Formula & Symmetry & Case & Theory & Remark & Result \\
\hline
CdSr2O2Br2 & C2/m & - & HSE06 hybrid DFT & - & calculated smallest direct gap 4.696 eV; hole mass (harmonic mean over directions) 1.917 m_e \\
ScAlN2 & R-3m & at 12 GPa & DD-r2SCANH & - & calculated smallest direct gap 3.915 eV \\
SnYRbBr6 & P312 & constrained to the RbScSnBr6 lattice & DFT-LDA & - & calculated smallest direct gap 3.360 eV \\
GaSbSe4 & P-42c & constrained to the GaPSe4 lattice & DFT-LDA & doubtful: it relaxed to a cell whose proportions differ from the given one's by over 8% & calculated smallest direct gap 0.752 eV \\
Sb4O2S2TeSe & Cm & - & GW (G0W0@r2SCAN) & - & calculated smallest direct gap 1.286 eV \\
Rb2AuAgS2 & C2/m & - & PBE0 & - & calculated smallest direct gap 3.238 eV \\
Be2ZnSSe2 & Cmc21 & - & evGW@r2SCAN & - & calculated smallest direct gap 5.150 eV \\
Sc3AlN4 & Cmmm & -0.5% biaxial strain in the (001) plane & LDA (VWN) & doubtful: the gap is so narrow that the bands may be crossed or inverted & calculated smallest direct gap 0.126 eV \\